When vanadium replacing Mg in wurtzite-derived Mg2PN3 is calculated with HSE, the transition level above valence band (+2/+1) is 0.55 eV, the transition level below conduction band (+2/+1) is 4.52 eV, the transition level above valence band (+1/0) is 2.36 eV, the transition level below conduction band (+1/0) is 2.71 eV, the transition level above valence band (0/-1) is 4.11 eV and the transition level below conduction band (0/-1) is 0.95 eV.

When a missing S atom (VS) in Ag1 Al1 Hg2 S4 (space group #121) is calculated with HSE (remark: further charges may be stable), the transition level above valence band (+2/0) is 1.06 eV and the transition level below conduction band (+2/0) is 0.51 eV.